Computed values

Q: What does rev-vdW-DF2 give for NO adsorbed on Mo(110) precovered with 10.7 CO per nm² (1.12 nm² cell)?
A: The smallest bond length between N of the adsorbate and Mo of the surface is 2.00 Å, the smallest bond length between O of the adsorbate and Mo of the surface is 2.06 Å and the intramolecular N–O bond length of the adsorbed species is 1.43 Å.